First-principles data

At the one-shot HSE06 on r2SCAN+rVV10 orbitals and geometries level, a free-standing (112) film of 8 cation layers cut from tetragonal (P42/nmc) ZrO2 (indexed on a 3.6 × 3.6 × 5.2 Å cell, with 1 × (O replaced by NH) on each face per 37 Å² cell) (remark: not checked against measurements; the bare film is only metastable) shows a surface functionalization energy per O replaced by NH (from the bare film, reactant NH3, byproduct H2O, negative if downhill) of 0.874 eV. At the r2SCAN on PBEsol geometries level, randomly distributed Ar_Ir substitutional defects in cubic iridium [Fm-3m] (5.8 per 100 lattice sites) shows an electronic density of states at the Fermi energy, N(E_F) of 0.92 states/(eV atom). According to r²SCAN, cleavage fracture on (111) planes in cubic zirconium nitride [Fm-3m] (cut between atomic planes 1.32 Å apart, with N outermost on one side and Zr on the other) (remark: r2SCAN probably overstates the clean faces' magnetism) has an energy per unit area to pull the two half-crystals rigidly apart by 1.05 Å of 4.474 J m⁻², an energy per unit area to pull the two half-crystals rigidly apart by 1.4 Å of 6.068 J m⁻², an energy per unit area to pull the two half-crystals rigidly apart by 1.9 Å of 7.632 J m⁻², an energy per unit area to pull the two half-crystals rigidly apart by 2.6 Å of 8.554 J m⁻², an energy per unit area to pull the two half-crystals rigidly apart by 3.6 Å of 9.018 J m⁻² and a rigid separation energy in the large-separation limit of 9.428 J m⁻². At the harmonic transition-state theory on optB88-vdW//rev-vdW-DF2 level, the elementary step NH3* + * → NH2* + H* on Rh(100) (remark: the same calculation in rev-vdW-DF2 missed its lab check on barriers) shows a log10(k_1/s⁻¹), forward step, T = 200 °C of 2.4, a log10(k_1/s⁻¹), forward step, T = 300 °C of 4.1, a log10(k_1/s⁻¹), forward step, T = 400 °C of 5.2, a log10 of the site-normalized backward rate constant in s⁻¹ at unit coverages, 300 °C of 2.9 and a base-10 logarithm of the reactive sticking coefficient at 300 °C of -1.4. At the r2SCAN + Landauer transport level, the B impurity in a Σ3(110) twist boundary of BCC W (interstitial, 2.35 solute atoms per nm²) (remark: this method missed its lab check on pure metals' clean boundaries; the functionals differ widely on the added resistance; may not be converged) shows an added area-specific resistance vs. the undoped boundary of -0.13 fΩ m², a Sharvin-corrected specific resistance of 1.38 fΩ m², a ⟨R⟩, average electron reflection probability of 52.6 % and a Landauer G/A of 0.3810 ×10¹⁵ S/m². According to LAK on r2SCAN geometries, an In atom (bonded to 6 O; 3.54 Å from the defect) at an O vacancy holding one H (charge -1; as H on metal; the missing O was bonded to 1 In, 1 Ga and 1 Zn; nearest metals In at 1.9 Å, Ga at 2.0 Å, Zn at 2.4 Å, In at 2.5 Å and Ga at 3.0 Å) in In-Ga-Zn oxide (amorphous, 3:2:1 metal atomic ratio) (remark: such values missed their lab check, which had only other elements; a learned potential made the glass; it may ionize in a larger cell; metals trap two of the electrons, and in HSE06 such forms are almost never as stable as charge +1; includes a lasting rearrangement of the glass) has a C_Q(¹¹⁵In) of -107 MHz. According to binary-encounter-Bethe (BEB) theory on G0W0 levels//ωB97X-D3(BJ), gaseous pyrrolidine (remark: this method missed its lab check) has a maximum total electron-impact ionization cross section of 13.7 Å². According to PBEsol on HSE06 geometries, As_Ge in rutile germanium dioxide [P4_2/mnm] (charge 0, spin 1/2, about D2h symmetry, nucleus: Ge with 6 O at 1.88 to 1.91 Å, 3.45 Å from the atom with the most spin, mean of 4 alike) (remark: this charge is never the stable one; the isotropic part lacks core polarization) has an a_iso(⁷³Ge) of -24.4 MHz and a uniaxial part (A∥ − A_iso)/2 of the Ge-73 hyperfine tensor of -0.21 MHz. At the r2SCAN with half a core hole level, an O atom (neighbours Ga at 1.77 Å (which has 4 O), Zn at 1.88 Å (4 O), Zn at 1.97 Å (4 O)) in amorphous In-Ga-Zn oxide (In:Ga:Zn = 2:1:3) (defect-free, quenched sample 2, 1 eV broadening, energy scale calibrated to ZnO's measured peak) (remark: not checked against measurements; a learned potential made the glass) shows a σ_peak (O K-edge absorption, 1st of 2 peaks) of 1.18 Mb and a peak absorption cross section at the oxygen K edge (2nd peak out of 2) of 0.71 Mb. At the HSE06 (relaxed in HSE06) + transition-state theory with r2SCAN prefactors level, an O vacancy in amorphous In-Zn oxide (In:Zn = 1:3) (153-atom sample no. 1) (remark: a learned potential made the glass; not checked against measurements; corrected for the glass's own relaxation) shows a base-10 logarithm of the defect diffusivity in cm²/s at 100 °C in the +2 charge state of -20.8, a base-10 logarithm of the defect diffusivity in cm²/s at 200 °C in the +2 charge state of -16.6, a base-10 logarithm of the defect diffusivity in cm²/s at 300 °C in the +2 charge state of -13.9 and a base-10 logarithm of the defect diffusivity in cm²/s at 400 °C in the +2 charge state of -12.1. According to ωB97X-D3(BJ), the reactant complex of the gas-phase silylation MoBr4 + SiH2Cl2 → Mo(SiHCl2)Br3 + HBr (triplet) has a relative entropy at 298 K and 1 bar (vs. separated reactants) of -149.9 J/(mol K), a bond length d_Mo–Cl of the additional bond between the two reacting species of 2.71 angstrom, a Mo-Cl Mayer bond order (extra bond between the reactants) of 0.35, a Hirshfeld charge of the first reactant fragment of -0.10 e and a net spin population on the first reactant fragment of 1.98. At the rev-vdW-DF2 level, the dissociation of adsorbed AlCl3 into adsorbed AlCl2 and Cl on Al/Ir-terminated IrAl(110) at a preadsorbed Ir coverage of 15.6 nm⁻² (1.02 nm² cell) shows a TS Al···Cl distance (bond cleavage) of 2.73 angstrom, a modulus of the imaginary harmonic frequency of the transition structure on a rigid slab of 81 cm^-1, a net QTAIM charge on the adsorbate in the transition state of 0.37 e and a zero-point vibrational energy correction to the forward reaction barrier of -0.01 eV.